First-principles data

Within DFT (r2SCAN), the v$_{Ta}^{×}$ defect in orthorhombic C3 Hf1 Ta2 (Immm) (30-atom host supercell) is found to have a density of states N(E) averaged over approximately E$_{F}$ ± 0.4 eV of 0.218 states/eV per atom.
trigonal Hf1 Pt2 Se6 (P$\bar{3}$m1) was studied in r2SCAN+rVV10, where its density of states N(E) averaged over approximately E$_{F}$ ± 0.4 eV equals 0.129 states/eV per atom.
Within optB88-vdW, a neutral In vacancy (site 1 of 3) in In3GaSb4 (R3m) (32-atom cell) is found to have a density of states N(E) averaged over approximately E$_{F}$ ± 0.4 eV of 0.327 states/eV per atom.
The v$_{Al}^{×}$ defect (next to 6 Al, 1 Co and 7 Ir) in orthorhombic Al6 Co1 Ir5 (Cmmm) (36-atom host supercell) was studied in DFT (PBE), where its density of states N(E) averaged over approximately E$_{F}$ ± 0.4 eV equals 0.208 states/eV per atom, its net spin magnetic moment per cell equals 0.000 μ_B and its maximum site-projected spin moment equals 0.000 μ_B.